DFT results

Q: What does r2SCAN+rVV10 give for the GdAg₁₂Cd₁₂Ga₁₁Te₃₆(110) surface (Cm, No. 8)?
A: The γ_surf is 0.45 J/m2.